Simulation summary

1. a-InGaZnO (In:Ga:Zn = 1:4:1), O atom (bonded to 2 Ga and 1 Zn; 3.32 Å from the defect) at an O vacancy (charge +2; the missing O was bonded to 1 In, 1 Ga and 1 Zn; nearest metals Ga at 2.4 Å, Zn at 2.6 Å, In at 2.6 Å, Ga at 2.8 Å and Ga at 2.9 Å): DFT-r2SCAN (remark: not checked against measurements; a learned potential made the glass; without the cell's charged background, about 0.2 eV higher per unit of positive charge; with the core hole its sign may differ) O 1s XPS binding energy shift (initial-state approximation) referenced to the mean of all O sites in the defect-free film 0.79 eV, initial-state oxygen 1s core-electron binding energy minus that of the same atom without the defect 0.54 eV
2. a-InGaZnO (In:Ga:Zn = 2:3:1), O atom (bonded to 3 In and 1 Zn; 2.73 Å from the defect) at an O vacancy holding two H (charge 0; as two H on metals; the missing O was bonded to 1 In and 2 Ga; nearest metals Ga at 2.0 Å, In at 2.1 Å, Ga at 2.5 Å, In at 3.0 Å and Ga at 3.4 Å): DFT-r2SCAN (remark: not checked against measurements; a learned potential made the glass; with the core hole its sign may differ) O 1s XPS binding energy shift (initial-state approximation) referenced to the mean of all O sites in the defect-free film 0.19 eV, initial-state oxygen 1s core-electron binding energy minus that of the same atom without the defect 0.08 eV